Calculated properties

We ran ωB97M-V/SMD//B3LYP-D4 on the aqueous cleavage of the Si-O bond of Si(OSiH3)F2-OSiH3 (a cluster model of SiO2) by HF2⁻ (1 further explicit water, etchant at 1 mol/L, associative path) (remark: this method missed its lab check; with so few waters the separated reactants lie too high, so the etchant seems too reactive) and found that its ΔEel(separated reactants → product complex) is -86.0 kJ/mol.
When Ga replacing Si near the interface of Si3N4 on the polar GaN surfaces (0.8 Å into the amorphous Si3N4 from interface 2, the N face, (000-1), of GaN against Si3N4, at a site bonded to 4 N) is calculated with HISS (remark: one site in one model; shallow levels aren't counted), the stable charge state at the VBM of GaN is 0.00 e and the stable charge state at the CBM of GaN is -1 e.
When the B_{Ga}-F_{i} complex in wurtzite gallium nitride (charge 0, C1 but nearly Cs symmetry, local vibrational mode: the 2nd highest of 7) is calculated with RPBE at r2SCAN's lattice, the harmonic vibrational frequency is 805 cm^-1.
We ran r2SCAN meta-GGA on C migration by the interstitial mechanism in NiSi2 (Fm-3m) (at the highest saddle for diffusion in three dimensions, C next to 2 Si and 2 Ni) and found that its net Bader charge of carbon is -2.12 e and its Bader atomic volume of carbon is 12.7 Å³.
When an O atom (neighbours Zn at 1.94 Å (which has 4 O), Zn at 1.95 Å (4 O), In at 2.11 Å (5 O); 3.9 Å from the defect) at an O vacancy (charge 0; the missing O was bonded to 1 In and 3 Zn; nearest metals Zn at 1.6 Å, Zn at 2.1 Å, Zn at 2.3 Å, In at 2.6 Å and Zn at 3.3 Å) in amorphous oxide of In and Zn in the atomic ratio 1:5 is calculated with r2SCAN ΔSCF (remark: not checked against measurements; a learned potential made the glass), the O 1s XPS binding energy shift vs. the mean over O atoms in the defect-free film is -0.66 eV.
When a lone Pt adatom at a square-microfaceted A step on Zn(0001) is calculated with transition-state theory on RPBE (remark: the same calculation in r2SCAN+rVV10 missed its lab check on barriers; the adatom is metastable, as it's lower once it enters or rearranges the surface; probably depends on the cell's size; the prefactor is assumed, and may be tenfold off), the hopping rate per path along the step edge, at its foot, at 25 °C is 9.7e+10 s⁻¹ and the hopping rate per path along the step edge, at its foot, at 100 °C is 2.8e+11 s⁻¹.
When thermal ALD of Mo on Mo(110) from Mo(C6H6)(CO)3, then H2 (doses: 10 Pa for 2 s then 100 Pa for 10 s, with 5 s purges) is calculated with a mean-field microkinetic model on RPBE//rev-vdW-DF2 (worse than guessing on published processes) (remark: this model missed its lab check; the model has no sink for the precursor's carbon, so any that stays limits growth; self-limited growth, with solid Mo2C favoured; the precursor alone deposits more if its residues can form a compound; not yet steady; growth that counts as self-limited may still rise with the dose), the net Mo gain per ALD cycle at a substrate temperature of 200 °C is 5.1 atoms/nm².
When an O atom (bonded to 1 In and 2 Ga; 3.50 Å from the defect) at interstitial H (charge -1; as a hydroxyl; nearest metals Ga at 2.4 Å, Ga at 2.5 Å, In at 2.5 Å, Ga at 3.3 Å and Ga at 3.5 Å) in amorphous multicomponent oxide with In, Ga and Zn cations in a mole ratio of 1:4:1 is calculated with r2SCAN meta-GGA (remark: not checked against measurements; a learned potential made the glass; the structure isn't a minimum in HSE06; metals trap two of the electrons, and in HSE06 such forms are almost never as stable as charge +1; includes a lasting rearrangement of the glass; without the cell's charged background, about 0.2 eV higher per unit of positive charge; with the core hole its sign may differ), the O 1s XPS binding energy shift (initial-state approximation) referenced to the mean of all O sites in the defect-free film is 0.29 eV and the ΔEB(O 1s, initial state) with respect to the same site in the defect-free cell is 0.14 eV.
We ran harmonic transition-state theory on rev-vdW-DF2 on splitting of chemisorbed CHOH into adsorbed HCO and a hydrogen adatom on Al-terminated NiAl(100) (remark: this method missed its lab check on barriers) and found that its log10 k_fwd (s⁻¹) at 200 °C is 9.7, its log10 k_fwd (s⁻¹) at 300 °C is 10.3, its log10 k_fwd (s⁻¹) at 400 °C is 10.7 and its lg(k_rev/s⁻¹) at 300 °C, site-normalised, unit coverages is -3.8.
We ran r2SCAN+rVV10 on rescaled rev-vdW-DF2 geometries on inward transport of atomic hydrogen at the ZrSi2 (021) facet terminated by silicon (b > a > c, H adlayer at 9.8 atoms nm⁻², 6 per cell, its weakest-bound atom from the most stable surface site to the most stable site no deeper than 2.58 Å, other adatoms left on the surface) (remark: not checked against measurements) and found that its overall ΔE‡ (no ZPE correction) is 1.21 eV.
We ran G0W0@ωB97X-D3(BJ)//ωB97X-D3(BJ) on gaseous Co(SiCl3)(CO)3 (name: tricarbonyl(trichlorosilyl)cobalt) (remark: not checked against measurements) and found that its binding energy of the occupied level numbered 19 from the HOMO, degenerate sets counted once is 19.8 eV, its binding energy of the occupied level numbered 20 from the HOMO, degenerate sets counted once is 25.5 eV, its binding energy of the occupied level numbered 21 from the HOMO, degenerate sets counted once is 26.4 eV, its binding energy of the occupied level numbered 22 from the HOMO, degenerate sets counted once is 35.0 eV and its binding energy of the occupied level numbered 23 from the HOMO, degenerate sets counted once is 35.7 eV.
We ran HSE06 on r2SCAN geometries on an O atom (neighbours Ga at 1.81 Å (which has 4 O), Ga at 1.91 Å (3 O), Zn at 1.94 Å (4 O); 3.16 Å from the defect) at an O vacancy (charge 0; the missing O was bonded to 3 Ga; nearest metals Ga at 1.6 Å, Ga at 1.6 Å, Ga at 2.9 Å, Zn at 3.7 Å and Ga at 3.7 Å) in amorphous oxide of Ga and Zn in the atomic ratio 5:1 (remark: such values missed their lab check; a learned potential made the glass) and found that its C_Q (e²qQ/h) of ¹⁷O is 5.24 MHz and its ηQ is 0.25.
When the reaction Rh(acac)(cod)* + O* → Rh(CH3C(O)CHC(CH2)O)(cod)* + OH* on Rh(211) (acac: acetylacetonate, cod: 1,5-cyclooctadiene) is calculated with RPBE//rev-vdW-DF2 (remark: this method puts whole depositions too far uphill), the ΔE of reaction with adsorbates at infinite separation is -0.46 eV.
We ran optB88-vdW//rev-vdW-DF2 on the reaction CH3OH* → CH3O* + H* on Al-terminated Ni2Al3(10-11) (remark: not checked against measurements) and found that its ΔE of reaction with adsorbates at infinite separation is -1.60 eV.
We ran transition-state theory on rev-vdW-DF2//r2SCAN+rVV10 on the reaction CH3* + H* → CH4(g) (recombinative desorption) at an adatom and the nearest rest atom (Ge-CH3 and Sn-H) on otherwise clean germanium(111)-2×2 with adatoms (1.66 nm² slab cell) (remark: r2SCAN+rVV10 missed its lab check on barriers) and found that its log k (base 10, s⁻¹), 300 °C is -2.7, its log k (base 10, s⁻¹), 400 °C is -0.3 and its log k (base 10, s⁻¹), 500 °C is 1.4.
We ran TASK on an ordinary bond between two Si atoms with extra F close to where SiO2 meets the (001) face of silicon (interface model 2) (located in Si, interface 1 at a distance of 1.9 Å) (remark: one site in one model; a metastable level in HSE06; the passivant doesn't stay bonded at the defect; the defect moves or rebonds away from this site; its rebonding leaves an atom further out short of a bond; the same calculation in HSE06 missed its lab check) and found that its thermodynamic charge-state transition energy (0/-1) from the top of the silicon valence band is 0.60 eV.